Computed values

formula & symmetry & method & static k value \\
\hline
PdInGaTe$_{4}$ & I-4 & r2SCAN+rVV10 & 14.7 \\